DFT results

Task: estimate the r²SCAN + T-matrix and Boltzmann transport result for beryllium replacing indium in zinc-blende indium(III) arsenide (defects of charge -1 at 1×10²⁰ cm⁻³, 300 K, single-mode relaxation time approximation, no scattering by free electrons or holes) (remark: this method missed its lab check on dopants that give free carriers; the defect's scattering is probably a little low; the host's gap nearly or wholly closes in this functional).
Answer: upper cutoff frequency for 50% of the cumulative phonon thermal conductivity 0.97 THz and MFP at the 50% point of the phonon thermal conductivity accumulation function 400 nm

Task: estimate the scalar-relativistic r²SCAN result for an isolated Mn⁰–Pt⁰ atom pair (lowest state found, E_int/Vnn, with Vnn the nuclear repulsion energy) (remark: not checked against measurements; lacks spin-orbit coupling, which matters here).
Answer: Coulomb screening factor for atoms 1 Å apart 0.00517, Coulomb screening factor for atoms 1.1 Å apart 0.00345, Coulomb screening factor for atoms 1.2 Å apart 0.00229, Coulomb screening factor for atoms 1.3 Å apart 0.00151, Coulomb screening factor for atoms 1.4 Å apart 0.000969 and Coulomb screening factor for atoms 1.5 Å apart 0.000563

Q: What does r²SCAN-D4//PBE0-D3(BJ) give for the gas-phase reaction CoBr2 + H2 → CoHBr + HBr (remark: not checked against measurements)?
A: The heat of reaction at 298 K (ΔH, negative if exothermic) is 173.7 kJ mol⁻¹.

Task: estimate the ωB97M-V/SMD//B3LYP-D4 result for the aqueous cleavage of the Si-O bond of Si(OH)3-OZr(OH)3 (a cluster model of a silicate of Zr) by OH⁻ (3 further explicit waters, etchant at 1 mol/L, associative path) (remark: this method missed its lab check; the metal has fewer neighbors than in many solids, so may react far more easily than its film; the metal may hold too few waters; forms with a further bridge, which can be much lower, were left out).
Answer: ΔE‡_elec(gas) contribution to ΔG‡ (25 °C) 78.3 kJ mol⁻¹, contribution of implicit solvation to the free energy of activation at 25 °C 4.0 kJ mol⁻¹, zero-point component ΔE_ZPE of the Gibbs activation energy at 25 °C -5.1 kJ mol⁻¹, thermal enthalpy contribution to the Gibbs free energy of activation at 25 °C 0.7 kJ mol⁻¹ and activation entropy term −TΔS‡ at 25 °C -1.4 kJ mol⁻¹

Task: estimate the PBEsol on r²SCAN geometries result for Ga substituting for W at the unstable stacking fault for 1/2[1-11] slip on (110) in tungsten (space group Im-3m) (remark: not checked against measurements).
Answer: E_seg at the site nearest the fault plane, negative for binding -0.749 eV

Q: What does LDA give for wurtzite AlN with 33.3% Zn and 16.7% Ta on the cation sublattice (zero stress, single Al24Zn16Ta8N48 SQS, lowest-energy unconstrained switching path found, 48 f.u. reversed) (remark: not checked against measurements)?
A: The energy barrier for polarization reversal is 51.9 meV per formula unit.

Task: estimate the r²SCAN on HSE06 geometries result for a titanium interstitial defect in 4H-silicon carbide (4H polytype, charge +1, spin 3/2, about C3v symmetry, nucleus: Ti with 6 C at 2.12 to 2.34 Å and 6 Si at 2.22 to 2.47 Å, part of the defect and with the most spin) (remark: transition-metal guests' couplings missed their lab check; much of the isotropic part may be the PAW potential's error; the orbital term is left out, and may be large; in a test radical the isotropic part was over 25% off the all-electron value).
Answer: ⁴⁷Ti isotropic hyperfine coupling constant 6.57 MHz

Q: What does scalar-relativistic PBE0 give for an isolated pair of neutral Ti and Pb atoms (lowest electronic state found, head-on collision, by centre-of-mass energy) (remark: not checked against measurements; lacks spin-orbit coupling, which matters here)?
A: The closest-approach distance at 1 eV is 2.106 Å, the closest-approach distance at 3 eV is 1.966 Å, the closest-approach distance at 10 eV is 1.726 Å, the closest-approach distance at 30 eV is 1.466 Å and the closest-approach distance at 100 eV is 1.161 Å.